Calculated properties

- CuAu-I ordered In0.5Ga0.5As, pair made of a vacancy on the indium sublattice and tellurium incorporated on the arsenic sublattice, q = -2, mostly random alloy modeled by alternating In/Ga (001) layers: r2SCAN atoms-in-molecules (AIM) charge of one arsenic atom 2.8 Å from the defect's center -0.54 e, mean Bader charge per atom for 2 As atoms lying 2.9 Å from the defect center -0.53 e, mean Bader charge per atom for 2 Ga atoms lying 3.3 Å from the defect center 0.65 e, atoms-in-molecules (AIM) charge of one indium atom 3.4 Å from the defect's center 0.68 e, mean Bader charge per atom for 2 In atoms lying 4.2 Å from the defect center 0.68 e, mean Bader charge per atom for 2 Ga atoms lying 4.2 Å from the defect center 0.64 e
- bare GaAs(110), surface As atom (bonded to 2 Ga, and to O of the adsorbate; 0.1 Å above the adsorbate-free surface's top heavy atom) beside reacted H2O2 (split into H2O (on Ga) and O (on As and Ga)), coverage 0.74 per nm²: r2SCAN on r2SCAN+rVV10 geometries (remark: other products may be lower) ground-state q_Bader(As) 0.10 e, QTAIM charge of As in the presence of the core hole, including the hole's charge 0.05 e
- Si [#227], (111) cleavage through a layer of substitutional As on Si sites, Γ_As = 7.8 nm⁻² (1 per primitive 2D cell), cell charge q = 0, cleavage between atomic planes spaced by 2.36 Å, pre-cleavage state with As in the host: r2SCAN (remark: the guests' form in the crystal is probably only metastable) partial charge on arsenic from Bader analysis -1.06 e, minimum As-Si distance 2.39 angstrom, out-of-plane expansion at the sheet 0.03 angstrom
- clean InAs(110) surface, surface As atom (bonded to 3 In, and to Hf of the adsorbate; 0.4 Å below the adsorbate-free surface's top heavy atom) beside the adsorbed product of the step HfCl4 → HfCl3* + Cl*, θ = 0.64 nm⁻²: r2SCAN on r2SCAN+rVV10 geometries (remark: the product may have lower forms) ground-state q_Bader(As) -1.02 e, QTAIM charge of As in the presence of the core hole, including the hole's charge -0.95 e